DFT-PBEsol run on Na₆S₅O (P31m), under biaxial strain of -0.5% in the (0001) plane (remark: doubtful) finished: lowest optical phonon at the zone centre (negative if imaginary) = 38.54 cm⁻¹, mean electronic relative permittivity = 3.744, long-wavelength refractive index (mean over directions) = 1.935
MACE-MPA-0 (machine-learned potential) run on In₃PSb₂ (I-4m2) finished: lowest optical phonon at the zone centre (negative if imaginary) = 43.09 cm⁻¹